Simulation summary

Calculations on Sn3Ge (tin germanide) (space group Pmn21) (temperature: 300, bands: hse06, doping: 20) with r2SCAN's bands fitted to HSE06's (with spin-orbit coupling) yield a band gap of the bands used, in HSE06 with spin-orbit coupling, negative for an overlap of -0.07 eV.
With r2SCAN+rVV10, we obtain for copper aluminium ditelluride (CuAlTe2) (space group I-42d) a shear modulus of 27 GPa and a Young's modulus of 70 GPa.
Calculations on FeV2S4 (iron vanadium sulfide) (space group C2/m) with DFT-r2SCAN yield a formation energy of -1.04 eV/atom.
With r2SCAN+rVV10, we obtain for strontium metaborate (SrB2O4) (space group Pbcn) a theoretical band gap of 5.64 eV.
Calculations on mercury(II) sulfide (HgS) (space group C2/c) with DFT-r2SCAN yield a magnetic moment of 0.00 μB/atom.
Calculations on AlP (space group Pbam) with DFT-r2SCAN yield a volume of 20.9 Å³/atom.
Calculations on LiHg2InS4 (space group I-42m) with DFT-HSE06 yield a volume of 24.3 Å³/atom.
Calculations on nickelous fluoride (NiF2) (space group Pa-3) with a learned potential, harmonic, on a structure that the potential relaxed and DFT didn't yield a lowest optical phonon at Γ (negative if imaginary) by a learned potential of 152 cm⁻¹, a highest phonon at Γ without the LO shift by a learned potential of 471 cm⁻¹, a lowest phonon among the waves that double the cell (negative if imaginary) by a learned potential of 109 cm⁻¹, a most imaginary phonon (negative, or 0 if there is none) by a learned potential of 0 cm⁻¹, a top of the phonon spectrum by a learned potential of 516 cm⁻¹ and a mean phonon frequency by a learned potential of 304 cm⁻¹.
Calculations on the (001) surface of Sr2Sb2O5 (space group P21/m) with DFT-r2SCAN yield a surface energy of 0.16 J/m2.
Calculations on Br1 Cl1 Cs1 In1 O3 Te1 (space group P-1) with DFT-HSE06 yield a theoretical least direct gap of 4.67 eV, a theoretical band gap with spin-orbit coupling of 4.36 eV, a density of 4.22 g/cm³ and an energy above competing phases of 37 meV/atom.
Calculations on a (112)-oriented surface of trimagnesium diantimonide (Mg3Sb2) (space group I41/acd) with DFT-r2SCAN yield an ionization potential of 4.40 eV. In experiments on Mg3Sb2 (P-3m1), the ionisation energy is 3.8 eV (photoemission threshold).
With Boltzmann equation in r2SCAN, with Pt's mass set to 118.7, we obtain for Pt3SnO8 (space group P2/m) (temperature: 300, mass of: Pt, mass: 118.7) a mean lattice thermal conductivity at 300 K by the Boltzmann equation in r2SCAN, with one element's mass changed of 38.41 W/(m K), a lattice thermal conductivity in its best direction at 300 K by the Boltzmann equation in r2SCAN, with one element's mass changed of 46.96 W/(m K), a lattice thermal conductivity in its worst direction at 300 K by the Boltzmann equation in r2SCAN, with one element's mass changed of 33.00 W/(m K), a ratio of the best direction's lattice thermal conductivity to the worst's at 300 K by the Boltzmann equation in r2SCAN, with one element's mass changed of 1.42, a mean lattice thermal conductivity with one isotope of each element at 300 K by the Boltzmann equation in r2SCAN, with one element's mass changed of 39.24 W/(m K) and a mean width of the phonons, as a share of their frequency, at 300 K by the Boltzmann equation in r2SCAN, with one element's mass changed of 0.52 %.
Calculations on Ti3Nb2Al intermetallic (space group Cmmm) with DFT-r2SCAN yield a magnetic moment of 0.00 μB/atom.
With DFT-PBEsol, we obtain for a (11-21)-oriented surface of Cu7Ge2 (copper germanide) (space group P-62m) a surface energy of 1.07 J/m2.
Calculations on SnSi2N2 (space group Cmc21) with DFT-r2SCAN yield a volume of 16.1 Å³/atom.
Calculations on MnPdO4 (manganese palladium oxide) (space group Fdd2) with r2SCAN+U yield a theoretical least direct gap of 0.79 eV.
Calculations on the (22-41) surface of V2MoN3 (space group P-62m) with DFT-r2SCAN yield a surface energy of 2.82 J/m2.
Calculations on Ga1 Ge2 Re2 Si1 (space group P4mm) with DFT-r2SCAN yield a magnetic moment of 0.00 μB/atom.
Calculations on O24 Pb3 Sn1 Ti4 W4 (space group P1) with DFT-HSE06 yield a theoretical band gap of 2.81 eV.
Calculations on a (100)-oriented surface of LiAgTe6 (lithium silver telluride) (space group P1) with r2SCAN+rVV10 yield a surface energy of 0.28 J/m2.
With r2SCAN+rVV10, we obtain for Mo1 O9 Te3 (space group R-3) a formation energy of -1.43 eV/atom.
Calculations on Au1 Sb1 Te1 (space group C2/c) (temperature: 600, bands: hse06) with Boltzmann transport at a constant relaxation time (r2SCAN's bands fitted to HSE06's, with spin-orbit coupling) yield a Seebeck coefficient without doping at 600 K of -70 μV/K.
With DD-r2SCANH with spin-orbit coupling, we obtain for O4 Se1 Te1 (space group Cc) an excess of the least direct gap over the band gap by DD-r2SCANH of 0.16 eV.
With r2SCAN+rVV10, we obtain for Cs2ZnSnTe4 (cesium zinc tin telluride) (space group C2/c) a formation energy of -0.80 eV/atom.